First-principles data

With DFT-HSE06, we obtain for CsLiSi2 in Fd-3m a computed bandgap of 1.17 eV.
Calculations on Ir2CoSb in I4/mmm with DFT-r2SCAN yield an enthalpy of formation of 0.04 eV per atom.
With r2SCAN+rVV10, we obtain for ScSbSe₂ in No. 62 (NSP calculation) a mass density of 4.79 g/cc and a crystal binding energy relative to isolated atoms of 4.33 eV per atom.
With DFT-HSE06, we obtain for SnNbO₃F in No. 33 a computed bandgap of 3.40 eV.
Calculations on Sc₂CrMoN₄ in No. 5 with DFT-HSE06 yield an average altermagnetic spin splitting (HSE06) of 0.048 eV.
With r2SCAN+rVV10, we obtain for IrTaNbO₇ in No. 1 a maximum local magnetic moment of 0.38 μB, a magnetisation μ0M of 0.00 T and a FM stabilisation energy against the most favourable competing order of -21 meV per magnetic atom.
With HSE06+D3, we obtain for SnNbF₆ in No. 64 a cell volume per atom of 13.5 Å^3/atom.
With DFT-r2SCAN, we obtain for Nb₂Rh₂B₃ in No. 7 a computed bandgap of 0.00 eV.
With r2SCAN+U+rVV10, we obtain for MnGeTeO₆ in No. 163 a maximum local magnetic moment of 4.33 μB, a magnetisation μ0M of 0.00 T and a FM stabilisation energy against the most favourable competing order of -5 meV per magnetic atom.
With r2SCAN+rVV10, we obtain for Cs₂MgTe₂ in No. 132 a cell volume per atom of 43.8 Å^3/atom.
With the learned potential PET-MAD, at its own relaxed structure and not DFT's, we obtain for Pt2O3 in P-1 a mean atomic volume of the MLFF-optimized structure of 12.30 Å^3/atom, a ML-potential energy of formation for structures optimised with the same potential of -0.373 eV per atom and a machine-learned force field energy above the hull of competing phases at MLFF-optimised geometries of 211 meV/atom.
With DFT-r2SCAN, we obtain for CuAl₃O₆ in No. 8 a magnetic moment of 0.00 μ_B/atom.
Calculations on CoAl₂Se₄ in No. 112 with r2SCAN+rVV10 yield a magnetic moment of 0.00 μ_B/atom.
With r2SCAN+U, we obtain for Sr3Co2O6 in R-3c an enthalpy of formation of -2.29 eV per atom.
With DFT-HSE06, we obtain for K₃OsNb₂O₆(BO₃)₂ in No. 46 a computed bandgap of 2.02 eV.
Calculations on the (001) surface of SrLaYHfO6 in P21 with DFT-r2SCAN yield a surface energy per unit area of 1.19 J m⁻².
With DFT-r2SCAN, we obtain for Ti₂RuO₆ in No. 136 an enthalpy of formation of -2.56 eV per atom.
Calculations on Sc₂VON₂ in No. 71 with DFT-r2SCAN yield a maximum local magnetic moment of 1.86 μB, a magnetisation μ0M of 0.00 T and a FM stabilisation energy against the most favourable competing order of -196 meV per magnetic atom.
Calculations on LiBiSe₂ in No. 166 with AFQMC on cohesion (with the RPA's size correction) yield an AFQMC cohesive energy of 3.19 eV per atom and a correlation fraction of the cohesive energy (E_coh^corr/E_coh) of 59 %.
With r2SCAN+rVV10, we obtain for PtTiF₇ in No. 2 an enthalpy of formation of -2.60 eV per atom.
With r2SCAN+rVV10, we obtain for Bi₄Te₅ in No. 164 a magnetic moment of 0.00 μ_B/atom.
With DFT-HSE06, we obtain for MgFeVO₄ in No. 74 a computed bandgap of 1.39 eV.
Calculations on MoRe₂Os₅C₂ in No. 187 with DFT-r2SCAN yield a B0 of 411 GPa.
With r2SCAN+rVV10, we obtain for CuAlSnF₇ in No. 1 a cell volume per atom of 12.1 Å^3/atom.
Calculations on Ti₇Si₃ in No. 67 with DFT-r2SCAN yield an enthalpy of formation of -0.61 eV per atom.
Calculations on SnSe₇ in No. 164 with r2SCAN+rVV10 yield a mass density of 5.61 g/cc, an energy relative to competing phases of 125 meV/atom and a crystal binding energy relative to isolated atoms of 2.84 eV per atom.
Calculations on Fe₃O₅ in No. 15 with r2SCAN+U yield a maximum local magnetic moment of 3.89 μB, a magnetisation μ0M of 0.57 T, a magnitude of the spin polarisation P at the Fermi energy of 100 % and a FM stabilisation energy against the most favourable competing order of -143 meV per magnetic atom.
Calculations on silicon(II) oxide (SiO) in No. 63 with r2SCAN+rVV10 yield a mass density of 2.81 g/cc, an energy relative to competing phases of 448 meV/atom and a crystal binding energy relative to isolated atoms of 5.68 eV per atom. In experiments on SiO (phase not stated), the density is 2.13 g/cm³.
With DFT-r2SCAN, we obtain for YAg₂O₄ in No. 15 a mass density of 6.96 g/cc, an energy relative to competing phases of -22 meV/atom and a crystal binding energy relative to isolated atoms of 4.54 eV per atom.
Calculations on Bi₁₀Fe₈O₂₇ in No. 8 with r2SCAN+U yield a magnetic moment of 0.00 μ_B/atom.
With DFT-r2SCAN, we obtain for Sr₃AsP in No. 161 a shear modulus of 16 GPa and an elastic modulus of 41 GPa.
Calculations on α-MnMoO4-type chromium(III) vanadate with r2SCAN+U yield a mass density of 3.93 g/cc and an energy relative to competing phases of 12 meV/atom.